Simulation summary

Ru(0001), with a full layer of H in fcc hollows, O atom (in C4H9O; bonded to C, and to 3 Ru of the surface) of reacted butanal (turned into C4H9O (with H from the slab, on Ru)), coverage 0.99 per nm² | r2SCAN+rVV10 (remark: other products may be lower) | bond length O-C 1.44 Å | shortest bond length O-Ru (to the surface) 2.12 Å | longest bond length O-Ru (to the surface) 2.17 Å | height above the adsorbate-free surface's top heavy atom 1.5 Å
non-crystalline InGaZnO4 carrying 6.9 OH per nm² of surface, O atom (bonded to C, and to Ga of the surface) of intact adsorbed CO2, coverage 0.86 per nm² | r2SCAN+rVV10 (remark: one small patch, and a learned potential made the glass; the surface is metastable, as it has a lower form; at best metastable, as a reacted form is lower; a bond of the surface opens) | bond length O-C 1.30 Å | bond length O-Ga (to the surface) 1.88 Å | height above the adsorbate-free surface's top heavy atom 0.5 Å
non-crystalline HfO2 carrying 6.7 OH per nm² of surface, O atom (in C5H9O2; bonded to C, and to Hf of the surface; one of 2 alike) of reacted tBuCOOH (split into C5H9O2 (on Hf) and H (on O)), coverage 0.84 per nm² | r2SCAN+rVV10 (remark: one small patch, and a learned potential made the glass; other products may be lower) | bond length O-C 1.27 Å | bond length O-Hf (to the surface) 2.26 Å | height above the adsorbate-free surface's top heavy atom -1.3 Å
CH3-capped (101) facet of SiO2 in the α-cristobalite phase with 4.9 Si–CH3 bonds per nm², O atom (bonded to C and Si of the surface) of reacted atomic O (turned into CH3O (with CH3 from the slab, on Si)), coverage 0.61 per nm² | r2SCAN+rVV10 (remark: other products may be lower) | bond length O-C (to the surface) 1.42 Å | bond length O-Si (to the surface) 1.63 Å | height above the adsorbate-free surface's top heavy atom -0.8 Å
adsorbate-free Mo(110), O atom (in C5MoO5; bonded to C, and to 2 Mo of the surface) of the adsorbed product of the step Mo(CO)6 → Mo(CO)5* + CO*, coverage 0.89 per nm² | r2SCAN+rVV10 (remark: the product may have lower forms) | bond length O-C 1.35 Å | shortest bond length O-Mo (to the surface) 2.12 Å | longest bond length O-Mo (to the surface) 2.27 Å | height above the adsorbate-free surface's top heavy atom 1.8 Å
adsorbate-free Ir(111), O atom (bonded to C, and to Ir of the surface; accepting an H bond from O) of intact adsorbed acetylacetone (enol), coverage 0.98 per nm² | r2SCAN+rVV10 | bond length O-C 1.40 Å | bond length O-Ir (to the surface) 2.04 Å | hydrogen-bond length from H to its acceptor (accepted from O) 1.60 Å | height above the adsorbate-free surface's top heavy atom 2.0 Å
4H-silicon carbide, interstitial O atom next to an Al substitutional on Si, 4H polytype, charge -1, Cs symmetry | PBEsol at r2SCAN's lattice | bond length O-C (at the defect) 1.412 Å
bare GaAs(110), O atom (bonded to C, and to Ga of the surface) of intact adsorbed acetic acid, coverage 0.74 per nm² | r2SCAN+rVV10 | bond length O-C 1.24 Å | bond length O-Ga (to the surface) 2.04 Å | height above the adsorbate-free surface's top heavy atom 1.0 Å
bare RuAl(110), O atom (bonded to C, and to 2 Al and Ru of the surface) of intact adsorbed acetone, coverage 1.00 per nm² | r2SCAN+rVV10 | bond length O-C 1.41 Å | bond length O-Al (to the surface) 2.05 Å | bond length O-Ru (to the surface) 2.17 Å | height above the adsorbate-free surface's top heavy atom 1.4 Å
bare W(110), O atom (bonded to C and Hf, and to W of the surface; one of 3 alike) of intact adsorbed Hf(OMe)4, coverage 0.88 per nm² | r2SCAN+rVV10 | bond length O-C 1.42 Å | bond length O-Hf 2.13 Å | bond length O-W (to the surface) 2.09 Å | height above the adsorbate-free surface's top heavy atom 2.3 Å
OH- and H-passivated Si(100)-2×1 (one of each per dimer, OH lining one side of the row and H the other), O atom (in C7H6O; bonded to C, and to Si of the surface) of reacted benzaldehyde (inserted into a surface Si-Si bond), coverage 0.85 per nm² | r2SCAN+rVV10 (remark: other products may be lower) | bond length O-C 1.42 Å | bond length O-Si (to the surface) 1.64 Å | height above the adsorbate-free surface's top heavy atom -0.5 Å